Calculated properties

* orthorhombic Bi2PbHfO6 [Pmm2, orthorhombic]: SCAN (remark: doubtful) hole effective mass (harmonic mean over directions) 1.131 mₑ
* GeSi4C5 [I-4], -3% uniaxial strain along [110], other dimensions held: DFT (PBEsol) hole effective mass (harmonic mean over directions) 0.487 mₑ, uniaxial stress σ (positive in tension) -14.27 GPa
* monoclinic ordered GaAs0.5P0.5 [Cm, monoclinic]: rSCAN hole effective mass (harmonic mean over directions) 0.218 mₑ
* cubic Rb2KInF6 [Fm-3m, cubic], (001) in-plane biaxial strain of +1.2%: DFT (PBEsol) hole effective mass (harmonic mean over directions) 2.202 mₑ, strain energy 0.825 meV per atom, ⟨σ∥⟩ (tension positive) 0.994 GPa